Simulation summary

a-InGaO (In:Ga = 1:1), O atom (bonded to 2 In and 1 Ga; to 1 In and 2 Ga without the defect; 2.55 Å from the defect) at an O vacancy holding one H (charge +1; as H on metal; the missing O was bonded to 3 In and 1 Ga; nearest metals In at 2.5 Å, In at 2.5 Å, In at 2.7 Å, Ga at 2.7 Å and In at 3.0 Å) by r2SCAN meta-GGA (remark: not checked against measurements; a learned potential made the glass; includes a lasting rearrangement of the glass; without the cell's charged background, about 0.2 eV higher per unit of positive charge; with the core hole its sign may differ) => O 1s XPS binding energy shift (initial-state approximation) referenced to the mean of all O sites in the defect-free film -0.06 eV, initial-state chemical shift of the O 1s XPS binding energy from the same atom's defect-free value 0.20 eV
the reaction MoF6* → MoF5* + F* on Si-terminated Mo3Si(110) precovered with 17.7 Mo per nm², 1.35 nm² cell by rev-vdW-DF2 (remark: this method missed its lab check on clean surfaces' barriers; it may split as it lands; no saddle, as the path falls straight to the products) => Ea along the proposed path (from the adsorbed reactant) 0.02 eV
formation of ring-opened SiHN(C(CH3)(NCH3))(CH3)* from cyclo[C(CH3)N(CH3)SiHN(CH3)]* on Ni(111) by harmonic transition-state theory on RPBE//rev-vdW-DF2 (remark: a lower path, on which other bonds change too, may exist) => decadic logarithm of the forward rate coefficient in s⁻¹ at 200 °C 9.5, decadic logarithm of the forward rate coefficient in s⁻¹ at 300 °C 10.1, decadic logarithm of the forward rate coefficient in s⁻¹ at 400 °C 10.5, 300 °C reverse rate constant, log10(k/s⁻¹) 5.4
h-BN (P63/mmc), N on B's site next to a vacancy of B, at the measured lattice, charge 0, Cs symmetry by RPBE => length of the defect's shortest N-N bond 1.246 Å
clean Si(001)-2×1, band of the bend of GeH bonded to three Si (2 modes per cell) at the reacting site after the step NH3(g) → NH2* + H* (at neighbouring atoms of two dimers in one row (bare Ge and bare Ge)), 2.4 nm² cell by DFT (PBEsol) (remark: the product may have lower forms) => harmonic vibrational frequency (intensity-weighted average) 528 cm-1
AuAl2 (Fm-3m), O at a vacancy of Au near Au on Al's site by r2SCAN + defect scattering theory (remark: not checked against measurements; spin-orbit coupling would change it) => dρ_0/dc (c → 0) 19.1 μΩ cm per at.%
protolysis of Sc(N(CH3)2)3 by N2H4 in the gas phase, giving Sc(N(CH3)2)2(NH2NH) and HN(CH3)2 by PBE0-D3(BJ)//ωB97X-D3(BJ) (remark: the same calculation in ωB97M-V missed its lab check on activation energies; the saddle lies below the separated products) => activation enthalpy at 298 K relative to the separated reactants on the singlet surface -80.0 kJ/mol
all-amorphous HfO2-on-In3GaZn2O8 stack, O atom (bonded to 1 Ga at 1.87 Å and 2 In at 2.07 to 2.22 Å; 3.4 Å from the defect's centre; 3.1 Å into the amorphous In3GaZn2O8 from the interface) at an O vacancy with added 2 H (charge +2; 1.3 Å into the amorphous In3GaZn2O8 from the interface) in a stack by HSE06 ΔSCF (remark: atoms' shifts narrowly missed their lab check; one small model of the interface) => ΔBE(O 1s) vs. the interior mean of defect-free amorphous In3GaZn2O8 0.22 eV
AlAs (F-43m), primary knock-on aluminum atom, bonded to 4 As, 144-atom cell at 0 K, kicked along [1 1 0.17], 28° from pointing at a bonded neighbour, on a line that passes 0.5 Å from the Al atom 4.0 Å ahead by r2SCAN molecular dynamics => peak kinetic energy of the most energetic secondary recoil for a primary recoil of 17.2 eV 4.1 eV
CuBe (Pm-3m), in shear on (112) along [-1-11], other stresses relaxed by r2SCAN meta-GGA (remark: this method missed its lab check; the structure may change to another form before the highest stress) => theoretical shear strength at the first true-stress peak 4.63 GPa, theoretical strength as a fraction of the shear modulus (τth/μ) 0.087
a-InZnO (In:Zn = 5:1), O atom (of a hydroxyl; neighbours In at 2.20 Å (which has 6 O), In at 2.23 Å (6 O), In at 2.29 Å (6 O); H at 0.995 Å; 1.0 Å from the defect) at interstitial H (charge +1; as a hydroxyl; nearest metals In at 2.6 Å, In at 2.7 Å, In at 2.7 Å, In at 2.8 Å and In at 3.0 Å), 1 eV broadening, energy scale calibrated to ZnO's measured peak by r2SCAN with a full core hole (remark: such values missed their lab check; a learned potential made the glass) => O K-edge absorption threshold (taken at a cross-section of 0.25 Mb) 533.43 eV, absorption-weighted mean photon energy ⟨E⟩ at the O K edge from 528 to 548 eV 539.13 eV, energy of the 1st of 2 peaks in the oxygen K-edge X-ray absorption spectrum 535.1 eV, O K-edge absorption peak energy (2nd of 2 peaks) 539.2 eV
HfO2 (Pca21), Si on Hf's site next to Ti on Hf's site, in its lowest form at each charge by HSE06 hybrid DFT (remark: the spin is unsure; its two charges lie on unlike sites or axes; not checked against measurements) => (−/2−) charge transition level above the VBM 5.11 eV, pressure coefficient of ε(-1/-2) − EV 51 meV/GPa, pressure coefficient of the energy separation from the (-1/-2) level up to the CBM -42 meV/GPa
the gas-phase dissociative electron attachment e⁻ + CuCl(PMe3) → CuCl⁻ + PMe3 by CCSD(T)//ωB97X-D3(BJ) (remark: not checked against measurements) => thermodynamic threshold energy at 0 K 1.13 eV
O-modified Cu(111) (9.1 O nm⁻² added to the bare surface), recoil ejection of Cu from the surface, kick along the outward normal to the Cu atom, which has 6 Cu-Cu and 2 Cu-O bonds to the surface and lies 0.75 Å below the highest atom, 0.66 nm² cell at 0 K by RPBE on r2SCAN geometries (remark: the same calculation in r2SCAN missed its lab check on differences between elements' cohesive energies) => energy to remove a neutral Cu atom to infinity without relaxation 4.17 eV
C (Fd-3m), Fe at a substitutional site, charge -1, spin 1/2, about C3v symmetry, nucleus: C with 4 C at 1.49 to 1.55 Å, 2.64 Å from the atom with the most spin, mean of 3 alike by PBEsol on HSE06 geometries => carbon-13 contact hyperfine coupling 16.5 MHz, axial component b of the carbon-13 hyperfine tensor (A∥ = a + 2b) 1.72 MHz, spin-up minus spin-down electron count in the atom's Voronoi cell 0.020 electrons
theta-Al2O3, Mg–Mg complex (Mg_Al–Mg_Al), in its lowest form at each charge by HSEsol (remark: not checked against measurements) => relaxation volume for q = +1, EF at the VBM 13.4 Å3, relaxation volume in charge state +1 with the Fermi level at the conduction band minimum 20.6 Å3
beta-Ga2O3 (C2/m), Ti–Al complex (Ti_Ga–Al_Ga), charge 0, spin 1/2, on the Ga site with 6 O at a mean 2.00 Å and the Ga site with 6 O at a mean 2.00 Å, about C1 symmetry, nucleus: Al with 6 O at 1.87 to 2.00 Å, part of the defect, 3.04 Å from the atom with the most spin by DD-PBE0 on HSE06 geometries => ²⁷Al quadrupolar coupling constant -1.91 MHz, spin-up minus spin-down electron count in the atom's Voronoi cell 0.004 electrons
bare Rh(111), C atom (bonded to H and 2 C, and to Rh of the surface; one of 5 alike) of intact adsorbed aniline, coverage 1.01 per nm² by RPBE ΔSCF on r2SCAN+rVV10 geometries (remark: not checked against measurements) => core-level C 1s binding-energy shift (relative to C bonded to H and 2 C in gaseous aniline, a mean over 5 such atoms, after adding the adsorbate-free surface's work function) -0.50 eV
MgO (Fm-3m), H–Ga complex (H_i–Ga_Mg), in its lowest form at each charge by r2SCAN meta-GGA (remark: not checked against measurements) => relaxation volume for q = -2, EF at the VBM 25.7 Å3, relaxation volume in charge state -2 with the Fermi level at the conduction band minimum 6.1 Å3, dΔE_f/dε for (001) in-plane biaxial strain (positive in tension), q = -2, εF = 0 at the VBM -371 meV/%, strain derivative of the defect formation energy for uniaxial stress along [110] (tensile strain positive), charge state -2, EF at the VBM, minimum over defect orientations -177 meV/%, maximum strain derivative of the defect formation energy over orientations, uniaxial tension along [110], charge state -2, Fermi level at the VBM -175 meV/%
fluorinated monoclinic ZrO2(001), with 7.5 bridging F per nm², etch step *ZrF2 + HCl(g) → *ZrF2-Cl + H (on 1 O) (HCl splitting its H-Cl bond), 1.07 nm² cell by HSE06-D3(BJ)//r2SCAN+rVV10 => calculated band gap of the thin slab before the reaction step, including surface states 5.55 eV, position of the slab's highest filled level prior to reaction, with the vacuum level set to zero -8.92 eV, E_LUMO − E_vac of the slab before reaction -3.36 eV, calculated electronic gap of the thin slab model with surface-bound products, counting surface states 4.82 eV
α-cristobalite SiO2(101) with a single-silanol density of 4.9 nm⁻², band of the umbrella of CH3 bonded to In (2 modes per cell) at the reacting site after the step Hf-O-H* + InMe3 → Hf-O-InMe2* + CH4 (earlier: HfCl4 binds at O-H and loses Cl as HCl, then H2O replaces the grafted group's Cl with OH, releasing HCl (three times)), 1.6 nm² cell by rev-vdW-DF2 (remark: such values missed their lab check in r2SCAN+rVV10; the product may have lower forms) => harmonic vibrational frequency (intensity-weighted average) 1153 cm-1
Ag substituting for Si at the coincidence interface of Si-terminated CoSi2(111) with Ta-terminated WC-type TaN(0001), one solute atom per 0.86 nm², matched at 7:12 surface cells, rotated by 10.9°, TaN strained by -2.2% and -2.2% by DFT (PBEsol) (remark: not checked against measurements; an idealized interface, with no sites tried inside the TaN) => segregation energy at the most stable site, relative to a substitutional site in bulk CoSi2 (negative = favorable segregation) -0.84 eV
amorphous Ga-Zn oxide (Ga:Zn = 1:2), O atom (neighbours Zn at 1.97 Å (which has 4 O), Zn at 1.99 Å (4 O), Ga at 2.06 Å (5 O), Zn at 2.11 Å (5 O); 2.62 Å from the defect) at an O vacancy (charge +2; the missing O was bonded to 4 Zn; nearest metals Zn at 2.2 Å, Zn at 2.6 Å, Zn at 3.0 Å, Ga at 3.1 Å and Zn at 3.2 Å) by r2SCAN with half a core hole (remark: such values missed their lab check; a learned potential made the glass) => change in oxygen K-edge X-ray absorption onset energy from that of the same atom without the defect -0.37 eV, defect-induced shift of the same atom's O K-edge absorption centroid -0.28 eV
Al3YN4 (Cm), Gd replacing Y, an ordered alloy, in the growth that favours it most, with chemical potentials relative to the elements of -2.62 eV for Gd and -2.89 eV for Y by r2SCAN with HSE06 band edges (remark: the host itself is unstable; the chemical potentials are unsure; the guest's 4f shell is frozen; not checked against measurements) => defect formation energy ΔHD,q (q = 0, EF = EV) 0.16 eV, formation energy for EF in the middle of the band gap 0.16 eV